Calculated properties

NbDyN₂ [No. 194] by GGA-PBEsol => thermal pressure coefficient at 300 K (PBEsol) 3.96 MPa/K, absolute value of the mean linear thermal expansion coefficient at 300 K (PBEsol) 5.3 ppm/K
AlP [P42/mnm] by GGA-PBEsol => thermal pressure coefficient at 300 K (PBEsol) 0.58 MPa/K, absolute value of the mean linear thermal expansion coefficient at 300 K (PBEsol) 2.5 ppm/K
D022 niobium trialuminide by GGA-PBEsol => thermal pressure coefficient at 300 K (PBEsol) 3.51 MPa/K, absolute value of the mean linear thermal expansion coefficient at 300 K (PBEsol) 9.0 ppm/K
rock-salt strontium sulphide by GGA-PBEsol => thermal pressure coefficient at 300 K (PBEsol) 2.11 MPa/K
Zr₄Hf₄N [No. 164] by GGA-PBEsol => thermal pressure coefficient at 300 K (PBEsol) 2.53 MPa/K, magnitude of the PBEsol isochoric thermal pressure coefficient γV at 300 K 2.53 MPa/K
AlHoSmLi [No. 216] by GGA-PBEsol => thermal pressure coefficient at 300 K (PBEsol) 1.66 MPa/K, magnitude of the PBEsol isochoric thermal pressure coefficient γV at 300 K 1.66 MPa/K
half-Heusler CoTaSb by GGA-PBEsol => thermal pressure coefficient at 300 K (PBEsol) 5.07 MPa/K, absolute value of the mean linear thermal expansion coefficient at 300 K (PBEsol) 9.4 ppm/K
GaNbScC [No. 187] by GGA-PBEsol => thermal pressure coefficient at 300 K (PBEsol) 2.88 MPa/K
MoTiP [No. 189] by GGA-PBEsol => thermal pressure coefficient at 300 K (PBEsol) 4.64 MPa/K
ZnHfB₂O₆ [No. 148] by GGA-PBEsol => thermal pressure coefficient at 300 K (PBEsol) 3.24 MPa/K, absolute value of the mean linear thermal expansion coefficient at 300 K (PBEsol) 7.1 ppm/K
perovskite PdCaH₃ by GGA-PBEsol => thermal pressure coefficient at 300 K (PBEsol) 3.10 MPa/K
SnNb₄HfC₄ [No. 160] by GGA-PBEsol => thermal pressure coefficient at 300 K (PBEsol) 3.90 MPa/K, absolute value of the mean linear thermal expansion coefficient at 300 K (PBEsol) 5.8 ppm/K